{"formula": "Ga2AlTe3", "sg": "C2/m", "xc": "PET-OMat-S+D3(BJ) (machine-learned potential)", "enthalpy of formation [eV per atom]": -0.3}
{"formula": "CoAlF6", "sg": "R-3", "xc": "SCAN+rVV10", "density of states within about 0.2 eV of the Fermi energy [states/eV per atom]": 0.639, "spin polarisation of the electronic states near the Fermi level [%]": -100, "maximum spin magnetic moment on a single atom [μB]": 3.260}